DFT results

DFT (r2SCAN) predicts that oxygen incorporated on the nitrogen sublattice (site 1 of 2) in Al<sub>6</sub>AsN<sub>2</sub>P<sub>3</sub> (space group No. 8) (1 in 6) has a total magnetic moment per cell of 1 μ_B and a largest atomic spin magnetic moment of 0.102 μ_B.
hybrid DFT (HSE06) predicts that HgSTe<sub>4</sub>Zn<sub>4</sub> (space group No. 160) has a volume of 28.3 Å³/atom.
DFT (r2SCAN) predicts that the (100) face of CaPd<sub>2</sub>Sn (space group No. 33) (3.7 Å film) has an average nearest-neighbor distance ⟨d<sub>NN</sub>⟩ of 2.638 Å, a film thickness (nucleus to nucleus) of 2.635 Å and a smallest interatomic separation of 2.557 Å.
LC-ωPBE gives MgCu2SiSe3Te (space group Cm) a calculated energy band gap of 6.58 eV.
DFT (LDA) gives As<sub>2</sub>Ga<sub>3</sub>InSb<sub>2</sub> (space group No. 115) a calculated energy band gap of 0.00 eV.
DFT-PBEsol gives In<sub>5</sub>Sn<sub>3</sub> (space group No. 123) a density of states within about 0.4 eV of the Fermi energy of 0.464 states/eV per atom.
r²SCAN+D3(BJ) gives a sheet of NbMo2S5Se (space group Cm) (2 layers) an energy of cleavage of 0.50 J m⁻².
vdW-DF predicts that Pt<sub>4</sub>Rh (space group No. 87) has a density of states within about 0.4 eV of the Fermi energy of 1.611 states/eV per atom.
DFT (LDA) predicts that a neutral Te interstitial in HfPtPd2Te8 (space group P3m1) (36-atom cell, from the pure elements) (remark: doubtful: it includes the strain energy of another functional's geometry) has a defect formation energy of 0.37 eV.
PBEsol+DMFT gives Hf2MnFeIr2Al2 (space group P-4m2) a long-time d-shell moment in the paramagnet (maximum over sites) of 1.333 μ_B and a largest unscreened (instantaneous) d-shell local moment of 2.178 μ_B.
DFT-PBEsol gives beryllium incorporated on the silicon sublattice in orthorhombic MgN<sub>2</sub>Si (1 in 8) a total magnetic moment per cell of 1.999 μ_B and a largest atomic spin magnetic moment of 0.353 μ_B.
rVV10+U gives neutral interstitial oxygen in Al<sub>8</sub>Ni<sub>6</sub>Zn (space group No. 148) (60-atom cell) (remark: doubtful) a density of states within about 0.4 eV of the Fermi energy of 0.317 states/eV per atom.